compound; symmetry; system; method; remark; result
MgAgZn; P-6m2; Cd on the Zn site, on 1 of 12 sublattice sites; r2SCAN+D4; -; density of states within about 0.4 eV of the Fermi level 0.254 states/eV per atom
LaRhGa; P63/mmc; neutral Rh monovacancy, periodic cell with 24 atoms; AM05; -; density of states within about 0.4 eV of the Fermi level 0.832 states/eV per atom
Zr2Ti2NbN5; R3m; -; mBEEF; -; density of states within about 0.4 eV of the Fermi level 0.393 states/eV per atom
SrZnF5; C2/c; La on the Sr site, on 1 of 4 sublattice sites; r2SCAN; doubtful: the average over energy may be far from the value at the Fermi level itself, and can even change the other way; density of states within about 0.4 eV of the Fermi level 0.489 states/eV per atom
Ru7Rh5; P3m1; Fe on the Rh site (site 4 of 5), Fe doping level: 20%; HISS; doubtful: the cells may be in different spin or electronic states, so their differences needn't come from the stated change; "density of states within about 0.4 eV of the Fermi level 0.611 states/eV per atom; spin polarisation near the Fermi level 1.69 %; net spin moment of the cell 4.253 μB"
Sr6AuN; C2/m; neutral interstitial Sr, periodic cell with 32 atoms; HISS; -; density of states within about 0.4 eV of the Fermi level 0.603 states/eV per atom
Sc3Te2Se2; P-1; Ga on the Sc site (next to 3 Se and 3 Te), on 1 of 12 sublattice sites; HISS; -; density of states within about 0.4 eV of the Fermi level 0.204 states/eV per atom
Ca2IrCuN; P4/mmm; neutral Ca monovacancy, periodic cell with 30 atoms; r2SCAN; -; density of states within about 0.4 eV of the Fermi level 0.369 states/eV per atom
LiAg3Ru2O6; C2/m; -; PBEsol; -; "density of states within about 0.4 eV of the Fermi level 0.442 states/eV per atom; spin polarisation near the Fermi level -35.10 %; largest spin moment on one atom 1.219 μB"
AlB2-type magnesium diboride; P6/mmm; Zn on the Mg site, on 1 of 24 sublattice sites; r2SCAN+rVV10; -; density of states within about 0.4 eV of the Fermi level 0.203 states/eV per atom
Hf3Co4Ge2Si2; C2/m; -; r2SCAN+SOC; -; density of states within about 0.4 eV of the Fermi level 0.592 states/eV per atom
Sc5SiS5; C2/m; -; r2SCAN+D3(BJ); -; density of states within about 0.4 eV of the Fermi level 0.208 states/eV per atom
T′-lanthanum cuprate; -; Br on the O site (4-fold site), Br doping level: 12.5%; PBEsol; -; density of states within about 0.4 eV of the Fermi level 0.249 states/eV per atom
CaPdIn; P31m; neutral H in an interstitial position, periodic cell with 27 atoms; r2SCAN; -; density of states within about 0.4 eV of the Fermi level 0.482 states/eV per atom
TiMo2Si2C5; R3m; In on the Ti site, on 1 of 4 sublattice sites; r2SCAN+SOC; -; density of states within about 0.4 eV of the Fermi level 0.351 states/eV per atom
Hf3ZrSe3Te5; P3m1; -; rVV10; -; density of states within about 0.4 eV of the Fermi level 0.241 states/eV per atom
WCu4; C2/m; -; HSE06; -; density of states within about 0.4 eV of the Fermi level 0.343 states/eV per atom
TiSn2TaSe8; C2/m; neutral Sn on the Se site (site 3 of 4), periodic cell with 24 atoms; SCAN+rVV10; -; density of states within about 0.4 eV of the Fermi level 0.372 states/eV per atom
Ti2NbRuAl4; Pmmm; neutral Ti-on-Al antisite (next to 4 Al, 4 Nb and 4 Ti), 32-atom cell; r2SCAN; -; density of states within about 0.4 eV of the Fermi level 0.638 states/eV per atom
CaHf4S8; R-3m; neutral Hf monovacancy (site 1 of 2), periodic cell with 26 atoms; HISS; doubtful; density of states within about 0.4 eV of the Fermi level 0.234 states/eV per atom
Ca2PdAl3; P63/mmc; Sr on the Ca site, on 1 of 12 sublattice sites; rev-vdW-DF2; -; density of states within about 0.4 eV of the Fermi level 0.428 states/eV per atom
NiAs-type IrSb; -; Ru on the Ir site, on 1 of 24 sublattice sites; HSE06; -; density of states within about 0.4 eV of the Fermi level 0.371 states/eV per atom
Ti2IrRh9; P4/mmm; neutral Rh monovacancy (site 2 of 4), periodic cell with 48 atoms; r2SCAN+SOC; -; density of states within about 0.4 eV of the Fermi level 0.907 states/eV per atom
Mg2RhSi; P63/mmc; neutral Mg monovacancy, periodic cell with 32 atoms; HSEsol; doubtful; density of states within about 0.4 eV of the Fermi level 0.277 states/eV per atom